DFT results

Task: estimate the DFT-LDA result for La₂FeAlO₆ [P4/mmm, no. 123] (remark: doubtful).
Answer: magnetic moment 0.25 μB/atom

Task: estimate the DFT (PBEsol) result for Fe4Se3Te [Pmm2] (+1% biaxial strain in the (001) plane) (remark: doubtful).
Answer: magnetic moment 0.89 μB/atom

Task: estimate the DFT (PBEsol) result for MnCo4Ni3 [P-4m2] (-1.5% biaxial strain in the (100) plane).
Answer: magnetic moment 1.38 μB/atom

Task: estimate the r2SCAN meta-GGA result for YFe2B2 [I4/mmm].
Answer: magnetic moment 0.38 μB/atom

Task: estimate the DFT (PBEsol) result for Fe₃Co [Pm3̄m, no. 221] (same cell size and shape as Fe₃Pt).
Answer: magnetic moment 2.38 μB/atom
Experiment gives unstrained Fe3Co (phase not stated) a saturation moment per atom of 2.5 μB (approximate peak value of Fe-Co alloys near this composition).

Task: estimate the TPSS result for Cs2NaCoF6 [Fm-3m].
Answer: magnetic moment 0.40 μB/atom

Q: What does DFT-LDA give for Ca₂TiVO₆ [P4/mmm, no. 123]?
A: The magnetic moment is 0.04 μB/atom.

Task: estimate the r2SCAN meta-GGA result for V₇BiO₁₂ [Cm, no. 8].
Answer: magnetic moment 0.70 μB/atom

Task: estimate the DFT (PBE) result for sigma-Ni2P2O7 [P21/c] (+2% biaxial strain in the (001) plane) (remark: not the ground state).
Answer: magnetic moment 0.36 μB/atom

Q: What does DFT (PBE) give for NaYVO₄ [I4mm, no. 107]?
A: The magnetic moment is 0.12 μB/atom.

Task: estimate the DFT (PBE) result for CoMo [Pm-3m] (remark: not the ground state).
Answer: magnetic moment 1.03 μB/atom

Task: estimate the SCAN result for CrI₂ [P2₁, no. 4].
Answer: magnetic moment 0.00 μB/atom